Calculations on thermal (plasma-free) ALD of Ir on Ir(111), IrCl(CO)3 + Zn(C2H5)2 chemistry (doses: 10 Pa for 2 s then 100 Pa for 10 s, with 5 s purges) with a mean-field microkinetic model on r²SCAN+rVV10//rev-vdW-DF2 (worse than guessing on published processes) (remark: this model missed its lab check; the model has no sink for the precursor's carbon, so any that stays limits growth; growth, off the film's composition, with solid C favoured; the co-reactant alone keeps depositing its own metal) yield a net growth per cycle (GPC) of Ir at 100 °C of 0.19 atoms/nm².